Simulation summary

| Crystal | Space group | System | Functional | Result |
|---|---|---|---|---|
| LaIr2Ga2 | P4/nmm | neutral Ir-on-La antisite, vs. pure elements, 30 atoms/cell | DFT-PBEsol | formation energy E_f 5.32 eV |
| CdZn3S2Te2 | Cm | Cu replacing Zn (site 6 of 6), site fraction 1/12 | DFT (r2SCAN) | energy of substitution 1.18 eV |
| Ti4Ir4Si3Ge | Pm | - | DFT (r2SCAN) | avg. distance from Si to its 9 NNs 2.569 Å; avg. distance from Ge to its 9 NNs 2.607 Å |
| K3YV2O8 | P-3m1 | Cl substituting for O (2-fold site), 12.5% Cl | PBE0 | calculated largest gap near E_F 3.406 eV; calculated E_LUMO − E_HOMO 0.000 eV; net spin magnetisation per cell 1 Bohr magnetons; largest atomic spin magnetic moment 0.989 Bohr magnetons |